Computed values

crystal  case  method  remark  ¹⁷O quadrupole coupling C_Q (eQV_zz/h) [MHz]
amorphous 2:2:1 indium-gallium-zinc oxide  O atom (bonded to 1 In, 1 Ga and 1 Zn at 1.82 to 2.13 Å), defect-free, quenched sample 1  HSE06 on r²SCAN geometries  such values missed their lab check; a learned potential made the glass  5.21
amorphous InGaZnO4 of low density (4.75 g/cm³)  O atom (bonded to 1 Ga and 2 Zn at 1.81 to 1.91 Å), defect-free, quenched sample 7  LAK on r²SCAN geometries  such values missed their lab check; a learned potential made the glass  5.17